First-principles data

Within MN15-L, CaNiO$_3$ (Pm-3m) (remark: doubtful) is found to have a net magnetic moment of 0.14 μB per atom.
Cu$_2$CdGeTe$_4$ (I-4) (-1.5% (001) biaxial strain) was studied in r2SCAN meta-GGA, where its energy relative to the unstrained cell equals 2.683 meV/atom and its mean in-plane stress, positive in tension equals -0.976 GPa.